DFT results

DD-PBE0 on HSE06 geometries run on wurtzite GaN (P63mc), Al on Ga's site next to Ca on Ga's site, charge 0, spin 1/2, about C1 symmetry, nucleus: Ca with 4 N at 2.20 to 2.26 Å, part of the defect, 2.26 Å from the atom with the most spin finished: eQV_zz/h for ⁴³Ca = -3.32 MHz, local spin population from Voronoi analysis = 0.040 electrons
PBEsol ΔSCF on r²SCAN geometries run on AlN, (Y_Al + Ge_Al) complex, charge +1, atom: Y with 5 N at 2.14 to 2.90 Å, part of the defect (remark: such values missed their lab check, which had only other elements) finished: Y 3d BE shift referenced to the yttrium-on-aluminum defect with charge 0 = 0.56 eV